Simulation summary

isolated Ag adatom on monolayer MoS2 under 3% biaxial tensile strain by rev-vdW-DF2 (remark: the same calculation in r2SCAN+rVV10 missed its lab check on metal adatoms) -> ΔE_ads from the free atom (negative = exothermic) -0.750 eV
glassy SrTiO3, reaction Sr-O + NH3 → Sr-NH2 + H-O of one molecule with one Sr-O bond, at one 2.61 Å bond picked for a low product, with the attacked Sr bonded to 8 O, and the leaving O to 1 Ti and 3 Sr at angles of 87°, 104° and 159° to the bond by r²SCAN+rVV10 (remark: a learned potential made the glass; the attacked bond doesn't fully break) -> calculated band gap E_g at Γ for the transition structure 3.54 eV, calculated E_g(Γ) of the product cell 3.30 eV
nitrided SiO2 on 4H-SiC(11-20), interstitial H (charge +1; at the interface; nearest its centre are H at 0.0 Å, N at 1.0 Å and O at 2.3 Å) in a stack by PBEsol on HSE06 geometries (remark: atoms' shifts narrowly missed their lab check; one small model of the interface) -> initial-state contribution to the defect-induced N 1s binding-energy shift of an atom 1.0 Å from the defect's center 2.47 eV, initial-state contribution to the defect-induced O 1s binding-energy shift of an atom 2.3 Å from the defect's center 0.79 eV, change in Si 2p binding energy on introducing the defect (initial-state model, 2-atom average for the lower-valued of 2 kinds of site 2.4 Å from the defect centre) 0.87 eV, initial-state Si 2p core-level shift (CLS) in binding energy due to the defect for a single atom at 2.4 Å from its centre (higher in value of 2 inequivalent sites there) 1.02 eV, initial-state contribution to the defect-induced O 1s binding-energy shift of an atom 2.8 Å from the defect's center 0.52 eV, initial-state contribution to the defect-induced O 1s binding-energy shift of an atom 2.9 Å from the defect's center 0.54 eV
HfH3I + BH3 → HfH4 + BH2I (gas-phase ligand exchange) by ωB97X-D3(BJ) -> reacting Hf-I bond length in reactant 1 2.66 Å, BO_Mayer(Hf–I) of the reacting bond in reactant 1 1.17, Hf Hirshfeld charge (first reactant) 0.66 e, B–H interatomic distance for the bond undergoing reaction in the second reactant 1.20 Å, Mayer bond order of the reacting B-H bond in the second reactant 0.98, Hirshfeld atomic charge q(B) in the second reactant 0.18 e
short-circuited Mo(110)/Hf0.5Zr0.5O2(001)/Mo(110) capacitor with a polar Pca2_1 film, 8 cation planes thick, ordered alloy, bcc Mo strained to fit the film, abrupt single-domain model, polarization counted from cubic fluorite, with Mg in place of all the outermost cations and 1 O removed for each outermost cation at its top interface by PBEsol with a finer k-mesh on r²SCAN+rVV10 geometries (remark: not checked against measurements) -> E_up − E_down per unit area -0.24 J/m^2
gas-phase reaction Al(CH3CH(CH3)O)(CH3)2 + Si(OH)3(Si(OH)3) → Al(CH3CH(CH3)O)(Si(OH)3)(CH3) + Si(OH)3(CH3), second reactant: a molecular model of an oxygen vacancy, which is an Si-Si bond; surface modeled: silica by CCSD(T)//ωB97X-D3(BJ) (remark: not checked against measurements; the pair has a much lower bound form, so the molecule may stay on the site instead) -> enthalpy of reaction at 298 K -11.6 kJ/mol
SiH4* on Br-precovered Mo(321), 6.3 Br nm⁻², 1.11 nm² cell by optB88-vdW//rev-vdW-DF2 (remark: the same calculation in rev-vdW-DF2 missed its lab check on clean surfaces; the layer rearranges into a higher form than its reference, and a lower one may exist; an adsorbed state may be short-lived; it may split as it lands) -> adsorption energy, with more negative values meaning stronger binding -0.57 eV
α-cristobalite SiO2(101) with 4.9 single silanols per nm², band of the Hf-Cl stretch of Cl bonded to Hf (2 modes per cell) at the reacting site after the step O-HfCl3* + H2O2 → O-HfCl2(OOH)* + HCl (earlier: HfCl4 binds at O-H and loses Cl as HCl), 1.6 nm² cell by r²SCAN+rVV10 (remark: such values missed their lab check in r2SCAN+rVV10; the product may have lower forms; less sure, as it couples to atoms that were held) -> lowest harmonic normal-mode frequency within the band 332 1/cm, highest harmonic frequency in the band 363 1/cm, harmonic vibrational frequency for an electric field normal to the surface 363 1/cm, ω_harm (E ∥ surface) 350 1/cm